{"formula": "AlCuO2", "sg": "R-3m, no. 166", "xc": "PBEsol", "formation energy per atom [eV atom⁻¹]": -1.88}
{"formula": "PtIrReV", "sg": "Pmm2, no. 25", "case": "ε_biax = -4.5% in the (001) plane, all other strains zero", "xc": "PBE", "density of states N(E) averaged over approximately EF ± 0.2 eV [states/eV per atom]": 0.537, "mean magnitude of the group velocity on the Fermi surface [10⁵ m/s]": 4.679, "strain energy [meV/atom]": 162.2, "average in-plane stress (tensile positive) [GPa]": -44.87}